First-principles data

1. cubic perovskite SrNbO$_3$, +0.5% (001) biaxial strain: WC DOS near E$_F$ (about ±0.2 eV) 0.239 states/eV per atom, energy difference ΔE with respect to the unstrained lattice 0.780 meV/atom, mean in-plane normal stress in the tension-positive convention 1.886 GPa
2. Ru$_2$NiCu (R$\bar{3}$m): PET-OMat-S (machine-learned potential) atomic volume 12.8 Å3/atom
3. fluorite-type CoSi$_2$, -1.2% (001) biaxial strain: PBE DOS near E$_F$ (about ±0.2 eV) 0.347 states/eV per atom, average v$_F$ 7.353 10⁵ m/s, energy difference ΔE with respect to the unstrained lattice 2.104 meV/atom, mean in-plane normal stress in the tension-positive convention -2.215 GPa
4. BaPbSn$_2$O$_6$ (P4/mmm), external pressure of 5 GPa: GLLB-SC calculated smallest direct gap 4.374 eV
5. 4H-SiC, -1.5% (0001) biaxial strain: HSE06@PBE calculated smallest direct gap 4.366 eV [observed: unstrained SiC (3C, F-43m): smallest direct gap 6.0 eV (298 K)]
6. I-AuBr, +1.5% (001) biaxial strain: PBE+D3(BJ) calculated energy band gap 1.74 eV
7. SiO2 (P6222): CHGNet 0.3.0 (machine-learned potential) Debye characteristic temperature from elastic data 520.5 K [observed: SiO2 (quartz, P3121): Debye temperature 586 K (single crystal)]
8. WMo2ReS8 (#8): PBE+D3(BJ) calculated energy band gap 0.00 eV
9. Co4Ni4Ge3Si5 (Pm): PBEsol DOS near E$_F$ (about ±0.4 eV) 0.384 states/eV per atom
10. CdSnO2 (P21/m), on the lattice of PbSnO2: HSE06@PBE calculated energy band gap 1.12 eV
11. WZrSe$_2$Te$_2$ (P3m1), with the lattice vectors of WMoSe$_2$Te$_2$: rVV10 average nearest-neighbour interatomic distance 2.695 Å, average nearest-neighbor distance at the 6-coordinate Zr site 2.802 Å
12. wurtzite CdTe (P6$_3$mc), +1% (11$\bar{2}$0) biaxial strain: PBEsol unit-cell edge length a 4.609 Å, lattice constant c 7.595 Å, crystal density 5.764 g/cm^3, average nearest-neighbour interatomic distance 2.817 Å, shortest Te–neighbor distance in the first coordination shell 2.817 Å, longest center-to-vertex distance in the Te coordination polyhedron 2.829 Å [observed: unstrained CdTe (hexagonal, P63mc): a = 4.57, c = 7.47 Å; unstrained CdTe (wurtzite, P63mc): density 5.9 g/cm³ (300 K)]